DFT results

With DFT-r2SCAN, we obtain for ordered Cd0.75Hg0.25SbAs (R3m, #160) (+3% biaxial strain parallel to (0001)) a (0001) out-of-plane strain of -1.755 %.
Calculations on In5NP2As2 (R3m, #160) (-0.8% biaxial strain parallel to (0001)) with DFT-r2SCAN yield a (0001) out-of-plane strain of 0.474 %.
Calculations on ordered In0.5Al0.5Sb (R3m, #160) (-0.75% biaxial strain parallel to (0001)) with DFT-r2SCAN yield a (0001) out-of-plane strain of 0.397 %.
With DFT-r2SCAN, we obtain for YTlSe2 (P63/mmc) (-1% biaxial strain in the (0001) plane) a (0001) out-of-plane strain of 0.683 %.
Calculations on Ag5Sn (P-62m, #189) (-1% biaxial strain parallel to (0001)) with DFT-r2SCAN yield a (0001) out-of-plane strain of 0.797 %.
Calculations on ordered W0.75Mo0.25S0.75Se1.25 (P3m1, #156) (+1% biaxial strain parallel to (0001)) with r²SCAN+D3(BJ) yield a (0001) out-of-plane strain of -0.393 %.
With DFT-r2SCAN, we obtain for BeZnTe2 (P3m1, #156) (-1.5% biaxial strain parallel to (0001)) a (0001) out-of-plane strain of 0.616 %.
With r²SCAN+D3(BJ), we obtain for ZrSn2Se4Te2 (P3m1, #156) (+1.5% biaxial strain parallel to (0001)) a (0001) out-of-plane strain of -1.378 %.